Q: What does hybrid DFT (HSE06) give for Sc substituting for Pd in L12 FePd3 (Pm-3m) (1 in 24)?
A: The mean density of states in a window of roughly ±0.4 eV centred on EF is 0.400 states/eV per atom, the spin polarisation in the vicinity of the Fermi level is -28.41 %, the total spin moment ms of the cell is 33.63 μB and the largest atomic spin magnetic moment is 3.868 μB.

Task: estimate the DFT (PBEsol) result for germanium-site phosphorus (P(Ge)) (site 3 of 6) in SnGe5 (P-4m2) (1 in 20).
Answer: mean density of states in a window of roughly ±0.4 eV centred on EF 0.170 states/eV per atom

Q: What does r2SCAN+rVV10 give for a neutral nickel monovacancy (V(Ni)) in Sr2NiGe2 (C2/m) (30-atom cell)?
A: The mean density of states in a window of roughly ±0.4 eV centred on EF is 0.549 states/eV per atom.

Task: estimate the DFT (PBEsol) result for germanium-site antimony (Sb(Ge)) in Zr5TaGe4 (P4/m) (1 in 12).
Answer: mean density of states in a window of roughly ±0.4 eV centred on EF 0.608 states/eV per atom